r2SCAN+D4 gives SCl₃ (C2/m) a crystal density of 2.15 g/cm³ and an energy above the lowest-energy combination of other phases of 69 meV per atom.

In experiments on Ca2BN2Cl (orthorhombic), the density is 2.5 g/cm³ (from X-ray cell). r2SCAN predicts that Ca₂BN₂Cl (R3̄m) has a crystal density of 2.44 g/cm³, an energy above the lowest-energy combination of other phases of -48 meV per atom and a cohesion energy of 5.29 eV atom⁻¹.

r2SCAN+U gives RbMnCl₄ (R3̄) a crystal density of 2.77 g/cm³ and an energy above the lowest-energy combination of other phases of 32 meV per atom.

r2SCAN+U predicts that LiCr2F6 (Cccm) has a crystal density of 3.21 g/cm³ and an energy above the lowest-energy combination of other phases of 97 meV per atom.